DFT results

Crystal; Space group; Case; Method; Remark; Result
(110) surface of molybdenum with a 2×1 superstructure of oxygen in threefold hollows at half-monolayer coverage; -; "N atom (in C6H18HfN3; bonded to 2 C and Hf, and to Mo of the surface) of reacted Hf(NMe2)4 (split into C6H18HfN3 (on Mo and O) and C2H6N (on Mo)), at a coverage of 0.89/nm²"; PBEsol ΔSCF on r2SCAN+rVV10 geometries; "not checked against measurements; other products may be lower"; N 1s XPS chemical shift vs. N bonded to 2 C and Hf in tetrakis(dimethylamido)hafnium vapor with the work function of the adsorbate-free surface added 0.44 eV
clean hexagonal La2O3(0001); -; "N atom (in C6H18HfN3; bonded to 2 C and Hf, and to La of the surface) of the adsorbed product of the step Hf(NMe2)4 → Hf(NMe2)3* + NMe2*, at a coverage of 0.83/nm²"; r2SCAN ΔSCF on r2SCAN+rVV10 geometries; "not checked against measurements; the product may have lower forms; a little less sure, as it converged slowly"; "N 1s XPS chemical shift vs. N bonded to 2 C and one Hf in gaseous tetrakis(dimethylamido)hafnium -0.88 eV; N 1s final-state shift referenced to N bonded to 2 C and Hf in gaseous TDMAHf -0.98 eV"
amorphous SiO2 with 4.1 OH per nm²; -; "N atom (in C11H24N3Zr; bonded to 2 C and Zr; N-C 1.44 Å, N-Zr 2.08 Å) of reacted ZrCp(NMe2)3 (turned into C11H24N3Zr (with H from the slab, on O)), coverage 0.69 per nm²"; PBEsol ΔSCF on r2SCAN+rVV10 geometries; "not checked against measurements; one small patch, and a learned potential made the glass; the surface is metastable, as it has a lower form; other products may be lower"; shift in N 1s binding energy from that of N bonded to 2 C and Zr in tris(dimethylamido)cyclopentadienylzirconium vapour -0.56 eV
molybdenite (MoS2); P63/mmc, No. 194; substitutional N impurity at the S site next to a substitutional O impurity at the S site, 2H polytype, at the measured lattice, charge -1, atom: N with 3 Mo at 2.02 Å and 1 O at 2.39 Å, part of the defect; r2SCAN ΔSCF; such values missed their lab check; "N 1s BE shift referenced to the nitrogen-on-sulfur defect with charge -1 -0.07 eV; N 1s initial-state CLS vs. N_S (q = -1) -0.11 eV; final-state contribution to the N 1s core-level shift relative to N on the S site in charge state -1 0.04 eV"
pristine (-111) facet of m-HfO2; -; "N atom (in C2H6N; bonded to 2 C, and to Hf of the surface) of the adsorbed product of the step HfCp(NMe2)3 → Hf(C5H5)(NMe2)2* + NMe2*, at a coverage of 0.76/nm²"; PBEsol ΔSCF on r2SCAN+rVV10 geometries; "not checked against measurements; the product may have lower forms"; N 1s binding energy shift vs. N bound to 2 C and Hf in HfCp(NMe2)3 vapor -0.85 eV
gallium nitride GaN; -; substitutional B impurity at the Ga site next to a substitutional F impurity at the N site, charge 0, atom: N with 1 B at 1.61 Å and 3 Ga at 1.95 to 2.01 Å, 1.6 Å from the defect; HSE06 ΔSCF on r2SCAN geometries; such values missed their lab check; N 1s XPS chemical shift relative to the defect-free host 0.23 eV
O-covered Ir(111) (0.25 ML, fcc sites, 2×2); -; "N atom (bonded to 2 C and Hf; N-C 1.36 to 1.46 Å, N-Hf 2.18 Å; one of 2 alike) of intact adsorbed HfCp(NMe2)3, at a coverage of 0.98/nm²"; RPBE ΔSCF on r2SCAN+rVV10 geometries; not checked against measurements; N 1s XPS chemical shift vs. gas-phase Hf(C5H5)[N(CH3)2]3 (N bonded to 2 C and Hf) after adding the surface's pre-adsorption work function 0.03 eV
β-Si3N4; -; substitutional B impurity at the Si site next to a substitutional C impurity at the N site, charge +2, on the N site with 3 Si at 1.73 Å, atom: N with 1 C at 1.35 Å and 2 Si at 1.87 to 1.89 Å, 1.3 Å from the defect; r2SCAN ΔSCF; "such values missed their lab check; less sure, as charge may have moved towards the hole"; "N 1s core-level shift relative to the same site in the perfect crystal 2.98 eV; ΔE_B(N 1s) relative to the perfect-crystal N site average 2.68 eV; core-hole screening component of the nitrogen 1s XPS chemical shift vs. the same crystallographic site in the defect-free crystal -0.62 eV"
Si3N4 on the polar planes of Al0.25Ga0.75N; -; "N atom (bonded to 2 Si at 1.73 Å and 1 Ga at 1.91 Å; 3.7 Å from the defect's centre; 1.2 Å into the amorphous Si3N4 from the interface at the metal face (0001) of Al0.25Ga0.75N) at interstitial H (charge -1; 0.9 Å into the amorphous Si3N4 from the interface at the metal face (0001) of Al0.25Ga0.75N) in a stack"; HSE06 ΔSCF; "atoms' shifts narrowly missed their lab check; one small model of the interface; a bond of the stack has broken"; N 1s CLS vs. the same atom with the defect absent -0.19 eV
pristine Ru(0001); -; N atom (bonded to 2 C and Si, and to Ru of the surface) of intact adsorbed SiMe3(NMe2), at a coverage of 0.99/nm²; r2SCAN ΔSCF on r2SCAN+rVV10 geometries; not checked against measurements; "N 1s core-level shift vs. N bound to 2 C and Si in gas-phase DMATMS after adding the work function of the adsorbate-free surface 0.69 eV; initial-state shift ΔE_init(N 1s) relative to N bonded to 2 C and Si in a free SiMe3(NMe2) molecule, corrected by adding the work function of the slab without adsorbate 3.23 eV; core-hole screening contribution to the N 1s BE shift with respect to N bonded to 2 C and one Si in the free Me3SiNMe2 molecule, with the pre-adsorption work function added -2.54 eV"
aluminum nitride AlN; -; substitutional S impurity at the N site next to the Al vacancy, charge -2, atom: N with 3 Al at 1.78 to 1.80 Å, 2.1 Å from the defect; r2SCAN ΔSCF; such values missed their lab check; "N 1s XPS chemical shift relative to the defect-free host -2.67 eV; initial-state term of ΔE_B(N 1s) (defective minus perfect crystal) -2.56 eV; final-state relaxation contribution to the N 1s BE shift from the perfect-lattice value -0.11 eV"
clean TiN(100); -; "N atom (in C2H6N; bonded to 2 C, and to Ti of the surface) of the adsorbed product of the step SiMe2(NMe2)2 → SiMe2(NMe2)* + NMe2*, at a coverage of 0.86/nm²"; RPBE ΔSCF on r2SCAN+rVV10 geometries; "not checked against measurements; the product may have lower forms"; N 1s core-level shift (CLS) referenced to N with 2 C and one Si as neighbors in the free SiMe2(NMe2)2 molecule, with the adsorbate-free substrate's work function added -3.16 eV
Si3N4 on the polar faces of GaN; -; "N atom (bonded to 2 Si at 1.69 Å with an angle of 131°; 4.8 Å from the defect's centre; 1.6 Å into the amorphous Si3N4 from the interface at the N face (000-1) of GaN) at an N vacancy (charge -1; 5.5 Å into the amorphous Si3N4 from the interface at the Ga face (0001) of GaN) in a stack"; HSE06 ΔSCF; "atoms' shifts narrowly missed their lab check; one small model of the interface; includes a wider rearrangement of the stack; atoms move off their sites; a bond of the stack has broken; includes this model's interface dipole"; N 1s binding energy shift referenced to the average in the interior of defect-free GaN -1.30 eV
(010)-oriented monoclinic HfO2 between two (001)-oriented TiN electrodes with O added at an areal density of 7.5 nm⁻²; -; "N atom (bonded to 5 Ti at 1.89 to 2.33 Å and 1 Al at 2.28 Å; bonded to the added Al; 0.3 Å into the electrode from the electrode's outer plane) at Al on N's site (in the electrode's outer plane) in a stack"; r2SCAN ΔSCF; "atoms' shifts narrowly missed their lab check; one small model of the interface; includes a wider rearrangement of the stack; atoms move off their sites"; N 1s CLS vs. the same atom with the defect absent 1.03 eV
bare monoclinic ZrO2(-111); -; "N atom (bonded to 2 C and Hf; one of 2 alike) of intact adsorbed Hf(NEtMe)4, coverage 0.75 per nm²"; PBEsol ΔSCF on r2SCAN+rVV10 geometries; not checked against measurements; N 1s binding energy shift vs. N bound to 2 C and Hf in gaseous TEMAH -0.65 eV
Si; -; substitutional Sn next to an interstitial N atom, charge +1, atom: N with 3 Si at 1.71 to 1.76 Å, part of the defect; HSE06 ΔSCF on r2SCAN geometries; "such values missed their lab check; one k-point can split like atoms by about 0.3 eV"; N 1s BE shift referenced to the nitrogen-on-silicon defect with charge -1 0.58 eV
amorphous InGaZnO4 bearing 6.9 OH groups per square nanometer; -; "N atom (bonded to 2 C and Ta; one of 2 alike) of intact adsorbed Ta(NMe2)5, at a coverage of 0.86/nm²"; r2SCAN ΔSCF on r2SCAN+rVV10 geometries; "not checked against measurements; one small patch, and a learned potential made the glass; the surface is metastable, as it has a lower form; at best metastable, as a reacted form is lower"; "core-level N 1s binding-energy shift (relative to N bonded to 2 C and Ta in gaseous Ta(NMe2)5, 1.44, 1.45 and 2.03 Å from its heavy neighbours) -0.64 eV; initial-state part of the N 1s shift (relative to N bonded to 2 C and Ta in gaseous Ta(NMe2)5, 1.44, 1.45 and 2.03 Å from its heavy neighbours) 0.35 eV; final-state (screening) part of the N 1s shift (relative to N bonded to 2 C and Ta in gaseous Ta(NMe2)5, 1.44, 1.45 and 2.03 Å from its heavy neighbours) -0.99 eV"
pristine α-Al2O3(0001); -; "N atom (bonded to 2 C and Si, and to Al of the surface; one of 2 alike) of intact adsorbed SiH(NMe2)3, at a coverage of 0.73/nm²"; PBEsol ΔSCF on r2SCAN+rVV10 geometries; not checked against measurements; N 1s binding energy shift with respect to N bound to 2 C and one Si in gaseous tris(dimethylamino)silane 1.61 eV